DFT results

Crystal & Space group & Functional & n-type DOS effective mass m$_d$* at the HSE06 level [m0] \\
\hline
ZnGeO$_3$ & C2/c & HSE06 with spin-orbit coupling where it matters, at 300 K & 0.31 \\